First-principles data

formula	symmetry	case	method	electron affinity (EA) [eV]
K5LiSb2	R-3m	(10-10) surface, 5.1 Å film	r²SCAN	1.52
(110) orthorhombic F6PbZr surface	Cmme	15.6 Å film	r2SCAN+rVV10	2.92
Rb2TeBr4I2	I4/m	(101) surface, 6.4 Å film	BEEF-vdW	4.03
Hf2ZrSe6	C2/m	sheet, 2 layers	r2SCAN+rVV10	5.10
Cd4ZnTe5	Cm	(010) surface, 4.5 Å film	r²SCAN	3.18
(100) monoclinic Cl6MgMnRb surface	C2	6.5 Å film	PBEsol	5.90
(100) monoclinic Br5Fr2Na3 surface	C2/m	13.2 Å film	HSE06	1.56
Al2GaN3	-	thin (010)-oriented layer, about 14 Å thick ({110} on the underlying cubic axes)	AM05	3.12